DFT results

According to r²SCAN+rVV10, the reaction Ga-O + NH3 → Ga-NH2 + H-O of one molecule with one Ga-O bond in amorphous Ga2O3 (at one 1.78 Å bond picked for a low transition state, with the attacked Ga bonded to 4 O, and the leaving O to 2 Ga at an angle of 140° to the bond, at the transition state) (remark: a learned potential made the glass; other bonds change too; the attacked bond doesn't fully break) has an attacked-Ga Bader charge of 1.95 e, a q_Bader(leaving O) of -1.31 e, a net Bader charge on the reacting molecule's N of -1.42 e and a Bader charge on the transferred H atom of 0.58 e.